Computed values

Task: estimate the scalar-relativistic r²SCAN result for an isolated pair of neutral Ag and Te atoms (lowest electronic state found).
Answer: highest occupied molecular orbital energy at a separation of 1.4 Å -5.62 eV, highest occupied molecular orbital energy at a separation of 1.5 Å -5.44 eV, highest occupied molecular orbital energy at a separation of 1.6 Å -5.32 eV, highest occupied molecular orbital energy at a separation of 1.8 Å -5.18 eV, highest occupied molecular orbital energy at a separation of 2 Å -5.10 eV and highest occupied molecular orbital energy at a separation of 2.2 Å -5.05 eV

Q: What does scalar-relativistic r²SCAN give for an isolated pair of neutral Tc and Lu atoms (lowest electronic state found)?
A: The highest occupied molecular orbital energy at a separation of 0.8 Å is -5.89 eV, the highest occupied molecular orbital energy at a separation of 0.9 Å is -5.17 eV, the highest occupied molecular orbital energy at a separation of 1 Å is -4.65 eV, the highest occupied molecular orbital energy at a separation of 1.1 Å is -4.31 eV, the highest occupied molecular orbital energy at a separation of 1.2 Å is -4.11 eV and the highest occupied molecular orbital energy at a separation of 1.3 Å is -4.02 eV.

Task: estimate the scalar-relativistic r²SCAN result for a pair of neutral Tc and Pb atoms in vacuum (energetically most favorable electronic state identified).
Answer: highest occupied molecular orbital energy at a separation of 0.4 Å -3.65 eV, highest occupied molecular orbital energy at a separation of 0.45 Å -3.50 eV, highest occupied molecular orbital energy at a separation of 0.5 Å -4.87 eV, highest occupied molecular orbital energy at a separation of 0.6 Å -4.56 eV, highest occupied molecular orbital energy at a separation of 0.7 Å -4.67 eV and highest occupied molecular orbital energy at a separation of 0.8 Å -4.72 eV

Q: What does scalar-relativistic r²SCAN give for an isolated pair of neutral Ne and Co atoms (lowest electronic state found)?
A: The highest occupied molecular orbital energy at a separation of 0.45 Å is -6.11 eV, the highest occupied molecular orbital energy at a separation of 0.5 Å is -6.30 eV, the highest occupied molecular orbital energy at a separation of 0.6 Å is -5.97 eV, the highest occupied molecular orbital energy at a separation of 0.7 Å is -5.12 eV, the highest occupied molecular orbital energy at a separation of 0.8 Å is -5.01 eV and the highest occupied molecular orbital energy at a separation of 0.9 Å is -4.27 eV.

Task: estimate the scalar-relativistic r²SCAN result for a pair of neutral In and W atoms in vacuum (energetically most favorable electronic state identified).
Answer: highest occupied molecular orbital energy at a separation of 0.9 Å -4.25 eV, highest occupied molecular orbital energy at a separation of 1 Å -4.61 eV, highest occupied molecular orbital energy at a separation of 1.1 Å -4.76 eV, highest occupied molecular orbital energy at a separation of 1.2 Å -4.60 eV, highest occupied molecular orbital energy at a separation of 1.3 Å -4.70 eV and highest occupied molecular orbital energy at a separation of 1.4 Å -4.74 eV

Q: What does scalar-relativistic r²SCAN give for a pair of neutral He and Br atoms in vacuum (energetically most favorable electronic state identified)?
A: The highest occupied molecular orbital energy at a separation of 0.07 Å is -2.40 eV, the highest occupied molecular orbital energy at a separation of 0.1 Å is -2.39 eV, the highest occupied molecular orbital energy at a separation of 0.125 Å is -2.38 eV, the highest occupied molecular orbital energy at a separation of 0.15 Å is -2.38 eV, the highest occupied molecular orbital energy at a separation of 0.2 Å is -2.37 eV and the highest occupied molecular orbital energy at a separation of 0.25 Å is -2.38 eV.

Q: What does scalar-relativistic r²SCAN give for a neutral He atom interacting with a second neutral He atom in vacuum (energetically most favorable electronic state identified)?
A: The highest occupied molecular orbital energy at a separation of 0.05 Å is -5.68 eV, the highest occupied molecular orbital energy at a separation of 0.07 Å is -5.64 eV, the highest occupied molecular orbital energy at a separation of 0.1 Å is -5.57 eV, the highest occupied molecular orbital energy at a separation of 0.125 Å is -5.51 eV, the highest occupied molecular orbital energy at a separation of 0.15 Å is -5.44 eV and the highest occupied molecular orbital energy at a separation of 0.2 Å is -5.28 eV.

Task: estimate the scalar-relativistic r²SCAN result for a pair of neutral Mg and Cs atoms in vacuum (energetically most favorable electronic state identified).
Answer: highest occupied molecular orbital energy at a separation of 0.5 Å -2.89 eV, highest occupied molecular orbital energy at a separation of 0.6 Å -3.32 eV, highest occupied molecular orbital energy at a separation of 0.7 Å -3.11 eV, highest occupied molecular orbital energy at a separation of 0.8 Å -3.12 eV, highest occupied molecular orbital energy at a separation of 0.9 Å -2.87 eV and highest occupied molecular orbital energy at a separation of 1 Å -2.96 eV

Task: estimate the scalar-relativistic r²SCAN result for an isolated pair of neutral Sb and W atoms (lowest electronic state found).
Answer: highest occupied molecular orbital energy at a separation of 0.9 Å -4.98 eV, highest occupied molecular orbital energy at a separation of 1 Å -4.99 eV, highest occupied molecular orbital energy at a separation of 1.1 Å -4.97 eV, highest occupied molecular orbital energy at a separation of 1.2 Å -4.79 eV, highest occupied molecular orbital energy at a separation of 1.3 Å -4.70 eV and highest occupied molecular orbital energy at a separation of 1.4 Å -4.48 eV

Q: What does scalar-relativistic r²SCAN give for an isolated pair of neutral Mg and V atoms (lowest electronic state found)?
A: The highest occupied molecular orbital energy at a separation of 1 Å is -3.05 eV, the highest occupied molecular orbital energy at a separation of 1.1 Å is -3.12 eV, the highest occupied molecular orbital energy at a separation of 1.2 Å is -3.05 eV, the highest occupied molecular orbital energy at a separation of 1.3 Å is -3.06 eV, the highest occupied molecular orbital energy at a separation of 1.4 Å is -3.10 eV and the highest occupied molecular orbital energy at a separation of 1.5 Å is -3.37 eV.

Task: estimate the scalar-relativistic r²SCAN result for a pair of neutral As and Tc atoms in vacuum (energetically most favorable electronic state identified).
Answer: highest occupied molecular orbital energy at a separation of 1.3 Å -3.91 eV, highest occupied molecular orbital energy at a separation of 1.4 Å -4.12 eV, highest occupied molecular orbital energy at a separation of 1.5 Å -3.99 eV, highest occupied molecular orbital energy at a separation of 1.6 Å -3.83 eV, highest occupied molecular orbital energy at a separation of 1.8 Å -3.86 eV and highest occupied molecular orbital energy at a separation of 2 Å -4.03 eV

Task: estimate the scalar-relativistic r²SCAN result for a pair of neutral P and Mn atoms in vacuum (energetically most favorable electronic state identified).
Answer: highest occupied molecular orbital energy at a separation of 1.1 Å -3.67 eV, highest occupied molecular orbital energy at a separation of 1.2 Å -3.63 eV, highest occupied molecular orbital energy at a separation of 1.3 Å -3.89 eV, highest occupied molecular orbital energy at a separation of 1.4 Å -4.29 eV, highest occupied molecular orbital energy at a separation of 1.5 Å -4.07 eV and highest occupied molecular orbital energy at a separation of 1.6 Å -4.20 eV

Q: What does scalar-relativistic r²SCAN give for a pair of neutral K and Re atoms in vacuum (energetically most favorable electronic state identified)?
A: The highest occupied molecular orbital energy at a separation of 0.7 Å is -6.62 eV, the highest occupied molecular orbital energy at a separation of 0.8 Å is -5.80 eV, the highest occupied molecular orbital energy at a separation of 0.9 Å is -5.05 eV, the highest occupied molecular orbital energy at a separation of 1 Å is -5.56 eV, the highest occupied molecular orbital energy at a separation of 1.1 Å is -5.19 eV and the highest occupied molecular orbital energy at a separation of 1.2 Å is -4.57 eV.

Task: estimate the scalar-relativistic r²SCAN result for a pair of neutral F and Bi atoms in vacuum (energetically most favorable electronic state identified).
Answer: highest occupied molecular orbital energy at a separation of 0.6 Å -3.61 eV, highest occupied molecular orbital energy at a separation of 0.7 Å -4.38 eV, highest occupied molecular orbital energy at a separation of 0.8 Å -4.39 eV, highest occupied molecular orbital energy at a separation of 0.9 Å -4.03 eV, highest occupied molecular orbital energy at a separation of 1 Å -3.97 eV and highest occupied molecular orbital energy at a separation of 1.1 Å -4.64 eV

Q: What does scalar-relativistic r²SCAN give for a pair of neutral N and Cu atoms in vacuum (energetically most favorable electronic state identified)?
A: The highest occupied molecular orbital energy at a separation of 0.9 Å is -4.93 eV, the highest occupied molecular orbital energy at a separation of 1 Å is -5.54 eV, the highest occupied molecular orbital energy at a separation of 1.1 Å is -5.72 eV, the highest occupied molecular orbital energy at a separation of 1.2 Å is -5.85 eV, the highest occupied molecular orbital energy at a separation of 1.3 Å is -5.92 eV and the highest occupied molecular orbital energy at a separation of 1.4 Å is -5.94 eV.

Task: estimate the scalar-relativistic r²SCAN result for a pair of neutral I and Au atoms in vacuum (energetically most favorable electronic state identified).
Answer: highest occupied molecular orbital energy at a separation of 1.5 Å -6.11 eV, highest occupied molecular orbital energy at a separation of 1.6 Å -6.04 eV, highest occupied molecular orbital energy at a separation of 1.8 Å -6.04 eV, highest occupied molecular orbital energy at a separation of 2 Å -6.13 eV, highest occupied molecular orbital energy at a separation of 2.2 Å -6.25 eV and highest occupied molecular orbital energy at a separation of 2.4 Å -6.36 eV

Task: estimate the scalar-relativistic r²SCAN result for a pair of neutral Tc and Ta atoms in vacuum (energetically most favorable electronic state identified).
Answer: highest occupied molecular orbital energy at a separation of 0.8 Å -3.26 eV, highest occupied molecular orbital energy at a separation of 0.9 Å -3.41 eV, highest occupied molecular orbital energy at a separation of 1 Å -3.49 eV, highest occupied molecular orbital energy at a separation of 1.1 Å -3.56 eV, highest occupied molecular orbital energy at a separation of 1.2 Å -3.66 eV and highest occupied molecular orbital energy at a separation of 1.3 Å -3.73 eV

Q: What does scalar-relativistic r²SCAN give for an isolated pair of neutral Kr and Re atoms (lowest electronic state found)?
A: The highest occupied molecular orbital energy at a separation of 1.4 Å is -4.59 eV, the highest occupied molecular orbital energy at a separation of 1.5 Å is -4.15 eV, the highest occupied molecular orbital energy at a separation of 1.6 Å is -3.76 eV, the highest occupied molecular orbital energy at a separation of 1.8 Å is -3.30 eV, the highest occupied molecular orbital energy at a separation of 2 Å is -3.75 eV and the highest occupied molecular orbital energy at a separation of 2.2 Å is -4.28 eV.

Task: estimate the scalar-relativistic r²SCAN result for a pair of neutral Ar and Ca atoms in vacuum (energetically most favorable electronic state identified).
Answer: highest occupied molecular orbital energy at a separation of 1.8 Å -3.18 eV, highest occupied molecular orbital energy at a separation of 2 Å -3.21 eV, highest occupied molecular orbital energy at a separation of 2.2 Å -3.24 eV, highest occupied molecular orbital energy at a separation of 2.4 Å -3.29 eV, highest occupied molecular orbital energy at a separation of 2.6 Å -3.35 eV and highest occupied molecular orbital energy at a separation of 2.8 Å -3.42 eV

Q: What does scalar-relativistic r²SCAN give for an isolated pair of neutral Cu and Ru atoms (lowest electronic state found)?
A: The highest occupied molecular orbital energy at a separation of 0.3 Å is -4.32 eV, the highest occupied molecular orbital energy at a separation of 0.35 Å is -4.77 eV, the highest occupied molecular orbital energy at a separation of 0.4 Å is -5.12 eV, the highest occupied molecular orbital energy at a separation of 0.45 Å is -5.02 eV, the highest occupied molecular orbital energy at a separation of 0.5 Å is -4.54 eV and the highest occupied molecular orbital energy at a separation of 0.6 Å is -3.91 eV.

Task: estimate the scalar-relativistic r²SCAN result for an isolated pair of neutral Cl and Ca atoms (lowest electronic state found).
Answer: highest occupied molecular orbital energy at a separation of 1 Å -2.92 eV, highest occupied molecular orbital energy at a separation of 1.1 Å -2.35 eV, highest occupied molecular orbital energy at a separation of 1.2 Å -3.00 eV, highest occupied molecular orbital energy at a separation of 1.3 Å -2.75 eV, highest occupied molecular orbital energy at a separation of 1.4 Å -3.10 eV and highest occupied molecular orbital energy at a separation of 1.5 Å -3.00 eV

Task: estimate the scalar-relativistic r²SCAN result for a pair of neutral Ag and Hg atoms in vacuum (energetically most favorable electronic state identified).
Answer: highest occupied molecular orbital energy at a separation of 1.5 Å -3.69 eV, highest occupied molecular orbital energy at a separation of 1.6 Å -3.84 eV, highest occupied molecular orbital energy at a separation of 1.8 Å -4.03 eV, highest occupied molecular orbital energy at a separation of 2 Å -4.17 eV, highest occupied molecular orbital energy at a separation of 2.2 Å -4.27 eV and highest occupied molecular orbital energy at a separation of 2.4 Å -4.36 eV

Task: estimate the scalar-relativistic r²SCAN result for a pair of neutral Te and Ba atoms in vacuum (energetically most favorable electronic state identified).
Answer: highest occupied molecular orbital energy at a separation of 2.4 Å -3.64 eV and highest occupied molecular orbital energy at a separation of 2.6 Å -3.88 eV

Task: estimate the scalar-relativistic r²SCAN result for an isolated pair of neutral Sr and Cs atoms (lowest electronic state found).
Answer: highest occupied molecular orbital energy at a separation of 2.4 Å -2.09 eV, highest occupied molecular orbital energy at a separation of 2.6 Å -2.24 eV, highest occupied molecular orbital energy at a separation of 2.8 Å -2.27 eV, highest occupied molecular orbital energy at a separation of 3 Å -2.22 eV, highest occupied molecular orbital energy at a separation of 3.25 Å -2.08 eV and highest occupied molecular orbital energy at a separation of 3.5 Å -1.95 eV